Simulation summary

* CsGaSnTe4 (I-4): r²SCAN+rVV10 volume 42.3 Å^3/atom
* W2Co3Be (Cmcm): r2SCAN meta-GGA shear modulus 108 GPa, elastic modulus (E) 282 GPa